Computed values

r2SCAN predicts that orthorhombic Sc4BiSe2 (space group Cmcm) has a Sc-3d N(EF) per eV per Sc atom of 0.85, a Bi-6s N(EF) per eV per Bi atom of 0.005, a Bi-6p N(EF) per eV per Bi atom of 0.063 and a Se-4p N(EF) per eV per Se atom of 0.035.
r2SCAN+rVV10 predicts that tetragonal AgCuCdSnSe4 (space group I-4) has an Ag-4d N(EF) per eV per Ag atom of 0.002, a Cu-3d N(EF) per eV per Cu atom of 0.006, a Cd-4d N(EF) per eV per Cd atom of 0.00, a Sn-5s N(EF) per eV per Sn atom of 0.00, a Sn-5p N(EF) per eV per Sn atom of 0.00 and a Se-4p N(EF) per eV per Se atom of 0.003.
r2SCAN predicts that LaIrPdSn2 (space group P4/nmm) has a La-5d N(EF) per eV per La atom of 0.80, a La-4f N(EF) per eV per La atom of 0.086, an Ir-5d N(EF) per eV per Ir atom of 0.34, a Pd-4d N(EF) per eV per Pd atom of 0.18, a Sn-5s N(EF) per eV per Sn atom of 0.046 and a Sn-5p N(EF) per eV per Sn atom of 0.31.
r2SCAN predicts that triclinic NdFeGe2 (space group P-1) has a Nd-5d N(EF) per eV per Nd atom of 0.41, a Fe-3d N(EF) per eV per Fe atom of 0.73, a Ge-4s N(EF) per eV per Ge atom of 0.032 and a Ge-4p N(EF) per eV per Ge atom of 0.17.
r2SCAN gives hexagonal ScMnSn (space group P-62m) a Sc-3d N(EF) per eV per Sc atom of 0.98, a Mn-3d N(EF) per eV per Mn atom of 0.66, a Sn-5s N(EF) per eV per Sn atom of 0.008 and a Sn-5p N(EF) per eV per Sn atom of 0.10.
r2SCAN gives tetragonal Y2MgRu5Si2 (space group P4/mbm) an Y-4d N(EF) per eV per Y atom of 0.37, a Ru-4d N(EF) per eV per Ru atom of 1.20 and a Si-3p N(EF) per eV per Si atom of 0.21.
r2SCAN gives tetragonal SrMgGa3 (space group I-4m2) a Sr-4d N(EF) per eV per Sr atom of 0.30, a Ga-4s N(EF) per eV per Ga atom of 0.029 and a Ga-4p N(EF) per eV per Ga atom of 0.26.
r2SCAN predicts that orthorhombic YNiB4 (space group Pbam) has an Y-4d N(EF) per eV per Y atom of 0.33, a Ni-3d N(EF) per eV per Ni atom of 0.67 and a B-2p N(EF) per eV per B atom of 0.15.